First-principles data

When 3R-RhCuO2 (temperature: 300) is calculated with DFT (r2SCAN), the lattice thermal conductivity in its best direction at 300 K by the Boltzmann equation in r2SCAN is 81.22 W/(m K), the mean lattice thermal conductivity with one isotope of each element at 300 K by the Boltzmann equation in r2SCAN is 82.62 W/(m K), the share of the heat-carrying phonons' scattering that is by four-phonon collisions at 300 K by the Boltzmann equation in r2SCAN is 19 % and the free path beyond which half of the heat is carried at 300 K by the Boltzmann equation in r2SCAN is 111.5 nm.